Calculated properties

vanadium(IV) oxyfluoride (space group #5) by HSE06 -> computed lowest direct bandgap 2.95 eV